First-principles data

1. cadmium telluride (CdTe) (space group F-43m), intrinsic-type stacking fault on the (111) plane, periodic images 53 Å apart: r²SCAN (remark: not checked against measurements; a shift away from the gap comes only from the repetition) computed BGN -0.004 eV, valence band edge shift with respect to the perfect crystal 0.003 eV, conduction band offset relative to the perfect crystal (positive upward) 0.007 eV
2. ZnSe (space group F-43m), coherent twin boundary on (111), a rotation twin, under 2% compressive biaxial strain in the plane, repeated every 36 Å: HSE06 on r²SCAN geometries (remark: not checked against measurements; a shift away from the gap comes only from the repetition) computed BGN -0.001 eV, valence band edge shift with respect to the perfect crystal 0.003 eV, conduction band offset relative to the perfect crystal (positive upward) 0.004 eV
3. silicon carbide (SiC) (space group P6_3mc), (0001) double Shockley stacking fault (6,2), 4H, Zhdanov sequence towards the Si face, periodic images of the fault 50 Å apart: TASK on r²SCAN geometries (remark: not checked against measurements) computed BGN 0.742 eV, valence band edge shift with respect to the perfect crystal 0.049 eV, conduction band offset relative to the perfect crystal (positive upward) -0.694 eV
4. Ge (space group Fd-3m), intrinsic stacking fault on (111), under 2% tensile biaxial strain in the plane, repeated every 46 Å: TASK on r²SCAN geometries (remark: not checked against measurements; a shift away from the gap comes only from the repetition) computed BGN 0.125 eV, valence band edge shift with respect to the perfect crystal -0.007 eV, conduction band offset relative to the perfect crystal (positive upward) -0.132 eV
5. gallium(III) nitride (GaN) (space group P6_3mc), IDB* inversion domain boundary on (10-10), 3% out-of-plane tensile strain, with work against the resulting constant stress counted in the energy, periodic array with 32 Å spacing: r²SCAN (remark: not checked against measurements; a shift away from the gap comes only from the repetition) computed BGN -0.014 eV, valence band edge shift with respect to the perfect crystal -0.006 eV, conduction band offset relative to the perfect crystal (positive upward) 0.008 eV
6. indium(III) arsenide (InAs) (space group P6_3mc), extrinsic (extra-plane) stacking fault on (0001), periodic images 53 Å apart: HSE06 on r²SCAN geometries (remark: a shift away from the gap comes only from the repetition) computed BGN 0.012 eV, valence band edge shift with respect to the perfect crystal -0.007 eV, conduction band offset relative to the perfect crystal (positive upward) -0.019 eV
7. boron arsenide (BAs) (space group F-43m), (110) antiphase boundary, offset in-plane from the ideal structure, fixed normal stress giving 3% elongation along the normal, incl. work against it, fault separation d = 32 Å: r²SCAN (remark: not checked against measurements) computed BGN 0.075 eV, valence band edge shift with respect to the perfect crystal 0.026 eV, conduction band offset relative to the perfect crystal (positive upward) -0.049 eV
8. zinc telluride (ZnTe) (space group F-43m), three-layer twin on (111), both boundaries taken together, periodic images 53 Å apart: HSE06 on r²SCAN geometries (remark: not checked against measurements; a shift away from the gap comes only from the repetition) computed BGN -0.001 eV, valence band edge shift with respect to the perfect crystal 0.006 eV, conduction band offset relative to the perfect crystal (positive upward) 0.008 eV
9. CdSe (space group F-43m), antiphase boundary on (110), after sliding sideways from the ideal structure, repeated every 30 Å: TASK on r²SCAN geometries (remark: not checked against measurements) computed BGN 1.148 eV, valence band edge shift with respect to the perfect crystal 0.917 eV, conduction band offset relative to the perfect crystal (positive upward) -0.231 eV
10. AlN (space group P63mc), inversion domain boundary of the type IDB* on (10-10), under 2% tensile biaxial strain in the plane, repeated every 30 Å: HSE06 on r²SCAN geometries (remark: not checked against measurements) computed BGN 0.084 eV, valence band edge shift with respect to the perfect crystal 0.078 eV, conduction band offset relative to the perfect crystal (positive upward) -0.005 eV, computed reference band gap, defect-free bulk 5.384 eV
11. aluminium phosphide (AlP) (space group F-43m), three-layer twin on (111), both boundaries taken together, periodic images 57 Å apart: r²SCAN (remark: not checked against measurements; a shift away from the gap comes only from the repetition) computed BGN -0.017 eV, valence band edge shift with respect to the perfect crystal 0.018 eV, conduction band offset relative to the perfect crystal (positive upward) 0.036 eV
12. indium(III) phosphide (InP) (space group F-43m), extrinsic (extra-plane) stacking fault on (111), periodic images 55 Å apart: HSE06 on r²SCAN geometries (remark: a shift away from the gap comes only from the repetition) computed BGN -0.005 eV, valence band edge shift with respect to the perfect crystal 0.008 eV, conduction band offset relative to the perfect crystal (positive upward) 0.012 eV
13. gallium(III) arsenide (GaAs) (space group F-43m), coherent twin interface on the (111) plane, rotational twin, 3% compressive strain normal to the plane, including the work against the corresponding constant stress, periodic images 35 Å apart: TASK on r²SCAN geometries (remark: not checked against measurements; a shift away from the gap comes only from the repetition) computed BGN 0.050 eV, valence band edge shift with respect to the perfect crystal -0.006 eV, conduction band offset relative to the perfect crystal (positive upward) -0.055 eV
14. beryllia (BeO) (space group P6_3mc), I1 stacking fault on (0001), 3% compressive strain normal to the plane, including the work done against the constant normal stress, periodic repeat of 49 Å: TASK on r²SCAN geometries (remark: not checked against measurements) computed BGN 0.043 eV, valence band edge shift with respect to the perfect crystal 0.013 eV, conduction band offset relative to the perfect crystal (positive upward) -0.030 eV
15. gallium antimonide (GaSb) (space group F-43m), coherent twin interface on the (111) plane, rotational twin, 3% out-of-plane tensile strain, constant-stress energetics (work against the stress included), periodic array with 36 Å spacing: r²SCAN (remark: not checked against measurements; a shift away from the gap comes only from the repetition) computed BGN 0.000 eV, valence band edge shift with respect to the perfect crystal 0.010 eV, conduction band offset relative to the perfect crystal (positive upward) 0.010 eV
16. GaP (space group P63mc), inversion domain boundary of the type IDB* on (11-20), repeated every 29 Å: HSE06 on r²SCAN geometries (remark: not checked against measurements; a shift away from the gap comes only from the repetition) computed BGN -0.004 eV, valence band edge shift with respect to the perfect crystal -0.014 eV, conduction band offset relative to the perfect crystal (positive upward) -0.010 eV